Simulation summary

Ni$_{2}$AgCu$_{3}$ (P4/mmm, No. 123) by DFT-HSE06 -> density of states within about 0.4 eV of the Fermi level 0.456 states/eV per atom
CaAu$_{2}$In (P6$_{3}$/mmc, No. 194) by DFT-r2SCAN -> volume 22.2 Å³/atom
VNbO4 (Pmma), Hf substituting for V, 1 in 4 by optB88-vdW (remark: doubtful: it includes the strain energy of another functional's geometry) -> substitution energy -2.36 eV
Co$_{2}$Ni$_{3}$Cu$_{2}$(100) surface (I4mm, No. 107), film thickness 4.9 Å by DFT-PBEsol -> mean distance to the nearest neighbour 2.373 Å, distance between the film's outermost nuclei 4.207 Å, shortest distance between two atoms 2.287 Å